Simulation summary

a-SiO2 with 4.1 OH/nm², reaction O-H* + O-AlCl2* → (O)2AlCl* + HCl (later ligand exchange; following O-H* + AlCl3 → O-AlCl2* + HCl; the grafted Al is bonded to one O and one OH of the surface), 1.45 nm² cell / ωB97M-V//r²SCAN+rVV10 with a CCSD(T) cluster correction (remark: r2SCAN+rVV10 missed its lab check on barriers; one patch of a glass that a learned potential made) / Ea: 1.33 eV
OH/H-terminated Si(100)-(2×1) (one of each per dimer, all OH on the same side of the dimer row), reaction O-H* + InMe3 → O-InMe2* + CH4 (first ligand exchange), 1.18 nm² cell / HSE06-D3(BJ)//r²SCAN+rVV10 (remark: r2SCAN+rVV10 missed its lab check on barriers) / activation energy from the adsorbed state: 0.68 eV / transition-state energy relative to the separated reactants: -0.24 eV / back-reaction barrier from the surface-bound products: 1.69 eV / overall Ea (max. rise from any state to a later state, incl. desorption): 0.68 eV